First-principles data

| Compound | Space group | Case | Method | Remark | Result |
|---|---|---|---|---|---|
| HfFeRhAl(110) | F-43m, No. 216 | 10.8 Å thick film | LDA | - | DOS within ~0.2 eV of E_F 0.676 states/eV per atom; spin polarization near the Fermi level -33.44 %; maximum atom-resolved spin moment 1.415 Bohr magnetons |
| Zr2TaSeS4Te | Cm, No. 8 | - | HSE06+D3(BJ) | - | calculated band gap 0.00 eV |
| TaNbMo2S8 | Pmm2, No. 25 | - | rev-vdW-DF2 | - | DOS within ~0.4 eV of E_F 0.367 states/eV per atom |
| Pd2Au3In8 | Cmmm | - | HSE | doubtful: it includes the strain energy of another functional's geometry | enthalpy of formation -0.36 eV per atom |
| Mo4TeSe2S5 | - | 2D form | HSE | doubtful | IP 5.78 eV |
| Mg4La3(101) | I4/mmm, No. 139 | 10.3 Å thick film | r²SCAN | - | DOS within ~0.2 eV of E_F 1.028 states/eV per atom |
| BaPt4Si4 | I4/m | (100) surface, 16.9 Å film | BLYP | doubtful | DOS within ~0.2 eV of E_F 0.300 states/eV per atom |
| PuAl4 | Imma | - | r2SCAN+SOC | not the ground state | net magnetic moment μ 1.04 μ_B/atom |
| Ba2InTe4 | P21/m, No. 11 | - | TASK | - | DOS within ~0.4 eV of E_F 0.065 states/eV per atom |
| Li2CaI4 | C2/m, No. 12 | - | HSE | - | enthalpy of formation -1.61 eV per atom |
| pyrite-type magnesium ditelluride(110) | Pa-3, No. 205 | 7.4 Å thick film | r²SCAN | - | average distance from each atom to its closest neighbor 2.792 Å; film thickness t from the outermost nuclear positions 7.243 Å; shortest nearest-neighbor distance 2.743 Å |
| BaPd2GaSb(100) | P4/nmm, No. 129 | 6.9 Å thick film | r²SCAN | - | work function 3.41 eV |
| gold monoiodide (AuI) | C2/m, No. 12 | 2D form, 1L | r2SCAN+D3(BJ) | - | calculated min. direct gap 2.527 eV |
| Mg3S2Se(010) | Cc, No. 9 | 18.3 Å thick film | r²SCAN | - | surface energy per unit area 0.61 J/m2 |
| Hf4GaGeC2(11-20) | P-6m2, No. 187 | 6.5 Å thick film | r²SCAN | - | average distance from each atom to its closest neighbor 2.255 Å; film thickness t from the outermost nuclear positions 4.954 Å; shortest nearest-neighbor distance 2.118 Å |
| TiCoGe | - | (10-10) surface slab, slab thickness of about 10 Å, surface indexed in the ordered cell | vdW-DF-C09 | - | calculated band gap 0.00 eV |
| Cd2HgS2Te | I-4m2, No. 119 | - | GGA-PBEsol | without LO-TO splitting | highest-frequency Γ mode without LO–TO splitting 259 1/cm |
| SrV2O5 | P21/m | - | r²SCAN | - | maximum atom-resolved spin moment 0.766 Bohr magnetons |
| barium disilicide (BaSi2) | C2/m, No. 12 | - | GGA-PBEsol | doubtful: the average over energy may be far from the value at the Fermi level itself, and can even change the other way | DOS within ~0.4 eV of E_F 0.417 states/eV per atom |
| lithium metasilicate (Li2SiO3) | Cmc21, No. 36 | neutral Li-on-Si antisite, 36-atom simulation cell, with respect to the elemental phases | MS2 | doubtful: it includes the strain energy of another functional's geometry | E_form 9.45 eV |
| HfSn2S6 | - | Bi substitutional on Sn in a sheet, substituted fraction x = 1/8 | HSE | - | IP 7.06 eV |
| Mg2Cd2Se3Te(11-20) | R3m, No. 160 | 4.3 Å thick film | GGA-PBEsol | - | IP 5.96 eV |
| LaFeCN(100) | P4/nmm, No. 129 | 5.4 Å thick film | HSE | - | net magnetic moment μ 0.61 μ_B/atom |
| CaCdPH | P63mc, No. 186 | Lu substitutional on Ca, substituted fraction x = 1/8 | r2SCAN+SOC | - | calculated maximum gap around the Fermi energy 1.355 eV; calculated occupied-unoccupied gap 0.000 eV |